First-principles data

gaseous Fe(C9H12Br)2 (C9H12Br has SMILES CC(C)(C)[c-]1ccc(Br)c1), from the crystal with space group P21/c, Z = 4 per primitive cell
functional: rev-vdW-DF2
dipole moment μ: 2.85 D
mean distance between bonded iron and carbon atoms: 2.035 Å

H3PO4-facilitated water attack on cluster-modeled SiCN (Si(OH)3-NHSi(CH3)3) with Si-N bond rupture in an aqueous medium, 3 additional explicit H₂O, etchant at 1 mol L⁻¹, associative reaction path
functional: ωB97M-V/SMD//B3LYP-D4
remark: this method missed its lab check; the change with temperature is unreliable; ωB97M-V's Si-N barriers are far below those from measured etch rates
largest free energy barrier at 80 °C measured from the reactants or any preceding minimum: 41.4 kJ mol⁻¹
log10 k (Eyring, per bond, k in s⁻¹, 80 °C, 1 M etchant): 6.7
largest free energy barrier at 160 °C measured from the reactants or any preceding minimum: 59.2 kJ mol⁻¹
log10 k (Eyring, per bond, k in s⁻¹, 160 °C, 1 M etchant): 5.8

Ru(0001) (clean), band of the skeletal bend at N bonded to two C and two Ru (mixed with the antisymmetric Ru-N stretch of N bonded to two C and two Ru; skeletal bend at Ru bonded to N and 9 Ru; the lower in wavenumber of 2 such; one mode per cell) at the reacting site before the step SiMe3* → SiMe2* + Me* (earlier: SiMe3(NMe2) dissociates at its bond to NMe2), in-plane cell area of 1.0 nm²
functional: r2SCAN+rVV10
remark: such values missed their lab check in r2SCAN+rVV10
harmonic frequency ω: 409 cm⁻¹
vibrational wavenumber in the harmonic approximation with hydrogen exchanged for deuterium: 367 cm⁻¹

MgAl2O4 (space group Fd-3m), spinel structure, in tension along [110], other stresses relaxed
functional: HSE06 on r2SCAN geometries
remark: the same calculation in r2SCAN missed its lab check; in r2SCAN an instability sets in before the peak
ideal tensile strength (ITS) estimate at the critical strain from r2SCAN: 32.1 GPa

Mo(CH2CHCH2)Cp(CO)2 adsorbed on Mo(110) precovered with 9.1 CO per nm², in-plane cell area 1.75 nm²
functional: RPBE//rev-vdW-DF2
remark: the same calculation in rev-vdW-DF2 missed its lab check on clean surfaces
binding energy to the surface (negative if bound): 1.27 eV

La- and F-doped o-HfO2 (Pca2₁), La on 12.5% of cation sites and F on 6.25% of anion sites, mechanically free, single Hf28La4O60F4 SQS, monodomain, long axis as 1, polarization as 3, sign of P taken from the fluorite reference
functional: DFT-LDA
remark: not checked against measurements
e33: -1.14 C m⁻²
e31: -1.11 C m⁻²
e32: -1.00 C m⁻²
e15: -0.07 C m⁻²
e24: 0.61 C m⁻²

zircon-type hafnium orthosilicate, Si_Hf-F_O pair, charge +2, spin 1/2, about C1 symmetry, nucleus: Hf with 8 O at 2.05 to 2.56 Å, 2.15 Å from the atom with the most spin
functional: hybrid DFT (HSE06)
remark: the isotropic part lacks core polarization
Hf-177 isotropic HFCC: -15.9 MHz
dipolar ¹⁷⁷Hf hyperfine coupling constant T (A∥ = a_iso + 2T): 0.49 MHz

6L WS2 with layer sequence AbA–BcB–CaC–BcB–CaC–AbA (bottom to top), stacking listed bottom to top, anions in uppercase
functional: rev-vdW-DF2 with spin-orbit coupling
remark: not checked against measurements
CBM weight on layer 5 from the bottom: 10 %
CBM weight on layer 6 from the bottom: 2 %